First-principles data

formula	symmetry	case	experimental value	theory	remark	result
In2PSb	R3m	-	-	PBE	-	total DOS at the Fermi energy 0.028 states/eV per atom
MoZrC2	P63mc	at 6 GPa	-	PBE	doubtful	total DOS at the Fermi energy 0.571 states/eV per atom
Cu	Fm-3m	-	shear modulus 48.3 GPa (293 K, isotropic aggregate), Young's modulus 125 GPa (annealed), C11 168.3 GPa (single crystal, 298 K), C12 123 GPa (fcc, single crystal, 298 K)	PBE	-	total DOS at the Fermi energy 0.307 states/eV per atom; ⟨vF⟩ 10.89 10⁵ m/s; G_Hill 49.81 GPa; modulus of elasticity (Hill average) 133.5 GPa; single-crystal elastic constant C11 173.6 GPa; single-crystal elastic constant C12 122.2 GPa
Hf5CN4	I4/m	-	-	PBEsol	-	total DOS at the Fermi energy 0.246 states/eV per atom
SnSSe	P-3m1	on the lattice of MoSSe	-	LDA	-	total DOS at the Fermi energy 0.523 states/eV per atom
rutile-type tungsten(IV) oxide	-	-	-	PBEsol	-	total DOS at the Fermi energy 0.239 states/eV per atom
AlGaMn2Ge2	P4mm	(110) biaxial strain, ε = -2.4%	-	r2SCAN	-	total DOS at the Fermi energy 0.363 states/eV per atom; spin polarization ratio near the Fermi energy 41.67 %; maximum spin magnetic moment on a single atom 2.417 μ_B
Ni2NbHf	P4/mmm	P = 3 GPa	-	PBEsol	-	total DOS at the Fermi energy 1.029 states/eV per atom
PbZrS	P4/nmm	P = 0.5 GPa	-	PBE	doubtful	total DOS at the Fermi energy 0.379 states/eV per atom
L12 InPt3	Pm-3m	(111) biaxial strain, ε = -1.6%	-	PBE	-	total DOS at the Fermi energy 0.823 states/eV per atom; ⟨vF⟩ 3.791 10⁵ m/s; energy difference ΔE with respect to the unstrained lattice 9.365 meV/atom; mean in-plane normal stress in the tension-positive convention -5.823 GPa
ZrNbC2	R-3m	-0.75% uniaxial strain along [0001]	-	optB88-vdW	-	total DOS at the Fermi energy 0.329 states/eV per atom; ⟨vF⟩ 6.658 10⁵ m/s
MgCu2-type Zn2Zr	-	-	-	optB88-vdW	-	total DOS at the Fermi energy 1.586 states/eV per atom
B1 zirconium(IV) carbide	-	-	shear modulus 173 GPa (298 K), Young's modulus 400 GPa (298 K), C11 472 GPa (single crystal, 298 K, carbon-deficient, ZrC0.89 to ZrC0.94), C12 98.7 GPa (rock salt, single crystal), C44 159.3 GPa (rock salt, single crystal)	r2SCAN	-	total DOS at the Fermi energy 0.134 states/eV per atom; G_Hill 172.0 GPa; modulus of elasticity (Hill average) 413.3 GPa; single-crystal elastic constant C11 473.7 GPa; single-crystal elastic constant C12 109.3 GPa; single-crystal elastic constant C44 165.5 GPa
InAg2Au	P3m1	(11-20) biaxial strain, ε = +2.4%	-	r2SCAN+D3(BJ)	-	total DOS at the Fermi energy 0.266 states/eV per atom
NiAs-type PtSn	P63/mmc	-1% uniaxial strain along [11-20]	-	WC	-	total DOS at the Fermi energy 0.390 states/eV per atom; ⟨vF⟩ 9.447 10⁵ m/s
InBNSb	P3m1	(11-20) biaxial strain, ε = +0.75%	-	r2SCAN	-	total DOS at the Fermi energy 0.138 states/eV per atom